Crystal  Symmetry  Functional  Theoretical bandgap [eV]
InGeBr3  R-3, no. 148  DFT-HSE06  2.07